With vdW-DF, we obtain for Sr₂ScAgO₆ (space group Fm3̄m) (remark: doubtful) a hole mass (harmonic mean over directions) of 1.317 m_e.
With MS1, we obtain for Na₂TlSbO₄ (space group I4̄2m) a hole mass (harmonic mean over directions) of 1.470 m_e.
With vdW-DF3-opt2, we obtain for C4H7I2NS2 (space group Cc) a hole mass (harmonic mean over directions) of 3.567 m_e.
Calculations on AlGa₃S₄Br₄ (space group Cm) with rVV10 (remark: doubtful) yield a hole mass (harmonic mean over directions) of 1.183 m_e.
Calculations on Nb2MoO8 (space group Cmm2) (at 7.5 GPa) with GLLB-SC yield a hole mass (harmonic mean over directions) of 2.486 m_e.
With r²SCAN, we obtain for Al₇As₄Sb₃ (space group R3) a hole mass (harmonic mean over directions) of 0.247 m_e.
Calculations on C₅N₄ (space group R3c) (+2.25% shear strain between [1-100] and [11-20]) with mBJ (remark: doubtful) yield a hole mass (harmonic mean over directions) of 3.229 m_e.
Calculations on InAlWO₆ (space group P3̄1c) with PBEsol yield a hole mass (harmonic mean over directions) of 1.733 m_e.